Calculated properties

BaPtTe in P-6m2 | r2SCAN+rVV10 | density of states N(E) averaged over approximately E$_F$ ± 0.2 eV 0.120 states/eV per atom